{"formula": "Ca3LaTi4O12", "sg": "Pm", "xc": "GGA-PBEsol", "density of states within about 0.4 eV of the Fermi level [states/eV per atom]": 0.206}
{"formula": "PdAl4Si", "sg": "I41/amd, No. 141", "xc": "LDA", "density of states within about 0.4 eV of the Fermi level [states/eV per atom]": 0.280}
{"formula": "ZrTaV2Ge2", "sg": "P4mm, No. 99", "case": "point defect v(Ge)^× (next to 4 Ta, 4 V and 1 Zr), simulation box of 24 atoms", "xc": "r2SCAN+SOC", "density of states within about 0.4 eV of the Fermi level [states/eV per atom]": 0.573}
{"formula": "Zr6RhSb2", "sg": "P31m, No. 157", "xc": "GGA-PBEsol", "density of states within about 0.4 eV of the Fermi level [states/eV per atom]": 0.807}